First-principles data

DFT-PBEsol predicts that a single Bi atom adsorbed on Mo(100) has a distance to the nearest Mo atom (at its lowest site) of 2.85 Å, a height above the clean surface's outermost atom (at its lowest site) of 1.76 Å, a Bader charge (at its lowest site) of -0.40 e and a magnitude of its Hirshfeld spin moment (at its lowest site) of 0.00 μB.